surface reaction SiH3SiH_ads → SiH3_ads + SiH_ads on NbSi2(10-12), Si termination | rev-vdW-DF2 (remark: this method missed its lab check) | reaction barrier measured from the adsorbed reactant: 0.53 eV
CH2CHCC(ads) → CHCHCC(ads) + H(ads) on Al-terminated Al3Ta(110) | optB88-vdW//rev-vdW-DF2 (remark: the same calculation in rev-vdW-DF2 missed its lab check) | reaction barrier measured from the adsorbed reactant: 1.11 eV
loss of one I atom from adsorbed SiBrI2 to the surface, forming SiBrI* and I*, on Si-terminated TiSi2 (C54) (111) | rev-vdW-DF2 (remark: this method missed its lab check) | reaction barrier measured from the adsorbed reactant: 0.08 eV
PF2* → PF* + F* on Al/Ni-terminated NiAl(110) | r2SCAN+rVV10//rev-vdW-DF2 (remark: the same calculation in rev-vdW-DF2 missed its lab check) | reaction barrier measured from the adsorbed reactant: 0.10 eV